LaPtSbO6 [P312], -2.4% biaxial strain in the (10-10) plane, other dimensions held
functional: HSE06+BSE
remark: doubtful
binding energy E$_{bind}$ of the lowest momentum-direct exciton: 1.818 eV
589 nm refractive index with excitonic contributions included: 2.165

BiOF [R$\bar{3}$m, rhombohedral]
functional: HSE06+BSE
binding energy E$_{bind}$ of the lowest momentum-direct exciton: 0.415 eV
589 nm refractive index with excitonic contributions included: 2.296
measured: BiOF (zavaritskite, P4/nmm): refractive index 2.213 (at 589 nm)